When Cd3SeS2 (Fdd2) is calculated with r2SCAN meta-GGA (remark: no self-trapped carrier was found), the EST(h⁺) is 0.00 eV.
We ran r2SCAN+rVV10 on I4 Li2 Pb1 (Cmmm) and found that its atomic volume is 33.4 Å^3/atom.
We ran OFR2 on carbon at an interstitial site in Pd8 Ta1 (I4/mmm) and found that its C-induced change in net cell magnetic moment (one atom added) is 0.00 μ_B.
When F1 Se1 Y1 (P2_1/m) is calculated with r2SCAN+rVV10, the elongation of the equilibrium crystal shape is 1.06, the equilibrium morphology flatness is 1.126, the dominant facet family's share of the equilibrium crystal shape (ECS) area is 52 %, the weighted surface energy of the Wulff shape is 0.75 J m-2, the nanoparticle formation energy (size 5 nm) is -3.088 eV per atom and the sphericity of the equilibrium crystal shape is 0.88.
We ran G0W0 with spin-orbit coupling on Ba2Y2O5 (C2/m) and found that its calculated band-gap energy is 4.84 eV.
When Ba3TaNbO7 (I4mm) is calculated with r2SCAN meta-GGA, the ΔEf is -3.09 eV per atom.
We ran r2SCAN meta-GGA on Mg7Fe(O2)8 (R-3) and found that its bulk modulus is 145 GPa.
We ran r2SCAN meta-GGA on Al9 Rh4 Sc11 (Cmmm) and found that its atomic volume is 18.7 Å^3/atom.
When Cu1 Te1 Y2 (Cmcm) is calculated with r2SCAN meta-GGA, the calculated band-gap energy is 0.00 eV.
We ran r2SCAN meta-GGA on the (11-20) surface of Sc3Mo2Si3 (P63/mcm) and found that its γ_surf is 2.02 J m-2.
When the (010) surface of columbite-(Mn) (MnNb2O6) is calculated with r2SCAN meta-GGA, the VBM depth below vacuum is 5.78 eV.
When a (123)-oriented Ga9 Ni2 Y3 surface (Immm) (spin-unpolarized) is calculated with r2SCAN meta-GGA, the γ_surf is 1.20 J m-2.
Measurements on O1 Zn1 (P63mc) find a saturation moment per atom of 0.0045 μB (298 K, defect-induced, 480 nm sputtered oxygen-tuned film; thicker films diamagnetic, SQUID magnetometry). When O1 Zn1 is calculated with B3LYP, the net magnetic moment μ is 0.00 μB/atom.
When a dilute Ge impurity in N6 Ti1 Zr5 (C2/m) is calculated with r2SCAN meta-GGA, the solution energy of Ge on the Ti site is 2.56 eV, the enthalpy of solution of Ge substituting for Ti at the solubility limit is 2.56 eV and the volume change per Ge atom substituting for Ti is 5.5 Å^3.
When Bi5 Mn1 Zr10 (I422) is calculated with r2SCAN meta-GGA, the atomic volume is 22.9 Å^3/atom.
When La2 O7 Pd2 (Fd-3m) is calculated with r2SCAN+rVV10, the ΔEf is -2.07 eV per atom.